Simulation summary

Formula  Space group  System  Functional  Remark  In 3d binding energy shift with respect to the corresponding site in the pristine bulk [eV]  In 3d XPS chemical shift vs. the mean of all indium sites in the defect-free crystal [eV]
IGZO (InGaZnO$_4$)  P2/m, No. 10  nearest-neighbor v$_\text{In}$–H$_\text{i}$ pair, Ga and Zn ordered in rows, charge -2, on the In site with 6 O at 2.15 to 2.21 Å, atom: In with 6 O at 2.06 to 2.32 Å, 3.2 Å from the defect  HSE06 ΔSCF on r²SCAN geometries  such values missed their lab check, which had only other elements  -0.99  -1.01